Simulation summary

Compound	Space group	Case	measured	Theory	Remark	ΔEf [eV/atom]
digallium trisulfide	Cmc2₁	2D sheet, 1-layer slab	-	DFT (LDA)	doubtful: it includes the strain energy of another functional's geometry	-0.72
PtCo	P4/nmm	-	PtCo (P4/mmm): formation enthalpy -26.8 kJ/mol (ordered)	PET-OMat-S (machine-learned potential)	-	-0.06
RuVTiSi₂	Pmc2₁	-	-	DFT (r2SCAN)	-	-0.65
TaZr₃Se₇Te	Cm	-	-	HSE06+D3(BJ)	doubtful: it includes the strain energy of another functional's geometry	-1.28
Hf2Ti2Ni4Si3Ge	Cm	-	-	DFT-PBEsol	-	-0.81
SnSiO₄	P6₃	-	-	DFT (r2SCAN)	-	-2.22
scheelite-type YVO4	I41/a	-	-	hybrid DFT (HSE06)	-	-3.12
RhNi₇V₈	Imm2	-	-	DFT (r2SCAN)	-	-0.13
Cu₂Sb₂S₅	C2/m	-	-	optB88-vdW	doubtful: it includes the strain energy of another functional's geometry	-0.25
Hf₃S₄Se₂	P31m	2D sheet, 1-layer slab	-	rev-vdW-DF2	doubtful: it includes the strain energy of another functional's geometry	-1.59
CoSeBr	C2/m	-	-	rVV10	-	-0.46
Nb₃B₂	P4/mbm	-	-	hybrid DFT (HSE06)	-	-0.79
Al₅Cu₂Ru₂Ni	Cm	-	-	revTPSS	doubtful: it includes the strain energy of another functional's geometry	-0.31
Al₂Ga₃P₅	Imm2	-	-	PET-MAD-S 1.6+D3(BJ) (machine-learned potential)	-	-0.60
InGaNAs	Pmc21	-	-	PET-OMAD-S (machine-learned potential)	-	-0.17
Ag₄Sc	I4/m	-	-	DFT-PBEsol	-	-0.24
ZnSr₄Ba	P4/mmm	-	-	PET-OMAD-S (machine-learned potential)	-	-0.04
Al₂Au₃	R3̄m	-	-	DFT-PBEsol	-	-0.28
Nb3C	Pmmn	-	-	SCAN	doubtful: it includes the strain energy of another functional's geometry	-0.38
V₂Sr₂BaO₈	R3m	-	-	DFT-PBEsol	-	-2.87
Sr₈AsP₅	I4̄	-	-	r2SCAN+rVV10	doubtful: it includes the strain energy of another functional's geometry	-1.24
CsRbZn2P2	P-3m1	-	-	hybrid DFT (HSE06)	-	-0.47
KYSiSe2S2	P21	-	-	DFT (r2SCAN)	-	-1.55
WFr₂Br₆	Fm3̄m	-	-	DFT (r2SCAN)	-	-1.32